Simulation summary

| Compound | System | Functional | Remark | Result |
|---|---|---|---|---|
| α-cristobalite SiO₂(101) slab bearing 4.9 single silanols (≡Si-OH) per square nanometer of surface | band of the bend of OH bonded to B (mixed with the symmetric B-O stretch of OH bonded to B; the 3rd highest in wavenumber of 3 such; one mode per cell) at the reacting site before the step B-O-H* + Hf(NMe2)4 → B-O-Hf(NMe2)3* + HNMe2 (earlier: BCl3 binds at O-H and loses Cl as HCl, then H2O replaces the grafted group's Cl with OH, releasing HCl (twice)), simulation cell of 1.6 nm² | GGA-PBEsol | not checked against measurements | infrared intensity per cell for polarization perpendicular to the surface 39 km/mol |
| a-HfO₂ with each replaced O exchanged for 2 F, 2.5 per nm², starting from the bare surface | recoil ejection of HfF from the surface, HfF kicked as a whole normal to and out of the surface, 2 Hf-O and 2 Hf-F bonds to the surface, Hf lying 1.83 Å below the top atom, 1.19 nm² lateral cell, 0 K | r²SCAN molecular dynamics | not checked against measurements; it probably comes clear as an ion, and the cost of making it neutral is counted; may be off, as the trajectory didn't conserve energy well; a learned potential made the glass; the threshold for a recoil of one of its atoms alone could be quite different | minimum recoil energy for the Hf to leave as HfF₃O 16.6 eV |
| In-Ga-Zn oxide (amorphous, 5:1:3 metal atomic ratio) | In atom (bonded to 5 O; 3.52 Å from the defect) at interstitial H (charge -1; as a hydroxyl; nearest metals Zn at 2.4 Å, Zn at 2.5 Å, In at 2.7 Å, In at 3.0 Å and Zn at 3.1 Å) | r²SCAN | such values missed their lab check, which had only other elements; a learned potential made the glass; it may ionize in a larger cell; metals trap two of the electrons, and in HSE06 such forms are almost never as stable as charge +1; the sign means little, as η is near 1 | ¹¹⁵In NQCC (C_Q) 138 MHz; electric-field-gradient (EFG) asymmetry η 0.99 |
| 3C-SiC | Li_{Si}, charge state -1, 2 unpaired electrons, free-carrier scattering neglected, defect concentration 1 × 10²⁰ cm⁻³ | PBEsol (partly with r²SCAN force constants) + T-matrix and Boltzmann transport | the same calculation in r2SCAN missed its lab check on dopants that give free carriers; the defect's scattering is probably a little low; leaves out scattering by the defect's spin or reorientation; rough, as its electronic state depends on the k-points; sensitive to a small gap between the defect's levels | mean phonon-defect scattering rate at 2 THz (force-constant perturbation only) 0.60 ns⁻¹; mean phonon-defect scattering rate at 3 THz (force-constant perturbation only) 3.6 ns⁻¹; mean phonon-defect scattering rate at 4 THz (force-constant perturbation only) 22 ns⁻¹; mean phonon-defect scattering rate at 6 THz (force-constant perturbation only) 160 ns⁻¹; mean phonon-defect scattering rate at 8 THz (force-constant perturbation only) 130 ns⁻¹; mean phonon-defect scattering rate at 12 THz (force-constant perturbation only) 130 ns⁻¹ |